DFT results

| crystal | method | remark | result |
|---|---|---|---|
| Fd-3m Ge(110) on a P-4m2 InGaAs2(100) [zincblende (110)] substrate | r2SCAN+rVV10 with HSE06 band edges | not checked against measurements | valence band offset (Ge relative to InGaAs2) 0.38 eV; conduction band offset (Ge relative to InGaAs2) 0.49 eV |
| Pnma La2TiO5(001) on a F-43m SiGe(110) substrate | r2SCAN+rVV10 with HSE06 band edges | - | valence band offset (La2TiO5 relative to SiGe) -3.66 eV; conduction band offset (La2TiO5 relative to SiGe) 0.42 eV |
| R-3m YOF(01-12) on an I41/a SrZnF4(112) substrate | r2SCAN+rVV10 with HSE06 band edges | - | valence band offset (YOF relative to SrZnF4) 2.43 eV; conduction band offset (YOF relative to SrZnF4) 1.43 eV |
| F-43m AlSb(110) on a P-4m2 CdZnTe2(100) [zincblende (110)] substrate, fit 2 | r2SCAN+rVV10 with HSE06 band edges | not checked against measurements | valence band offset (AlSb relative to CdZnTe2) 0.29 eV; conduction band offset (AlSb relative to CdZnTe2) 0.32 eV |